{"formula": "low-density a-InGaZnO4 (ρ = 4.75 g/cm³)", "case": "In atom (bonded to 5 O at 1.99 to 2.41 Å), defect-free, melt-quenched sample 2", "xc": "HSE06 on r2SCAN geometries", "remark": "such values missed their lab check, which had only other elements; a learned potential made the glass", "quadrupole coupling C_Q of ¹¹⁵In [MHz]": -347}